First-principles data

We ran rev-vdW-DF2 with HSE06 band edges on Cl on O's site in Dy2O3 in Ia-3 (with the pure elements as reservoirs) (remark: the guest's 4f shell is frozen; not checked against measurements) and found that its ΔHf (EF = E_VBM + Eg/2) is 2.64 eV and its favored charge state for the Fermi level at the gap center is 1 e. When B on Mo's site in 3R-MoS2 in R3m (with the pure elements as reservoirs) is calculated with HSE06 (remark: a hybrid suits this metal reservoir poorly; not checked against measurements), the ΔHf (EF = E_VBM + Eg/2) is 5.16 eV, the favored charge state for the Fermi level at the gap center is -1 e, the formation energy (charge 0, Fermi level at VBM) is 5.59 eV, the formation energy (charge -1, Fermi level at VBM) is 5.83 eV and the formation energy (charge -2, Fermi level at VBM) is 6.69 eV.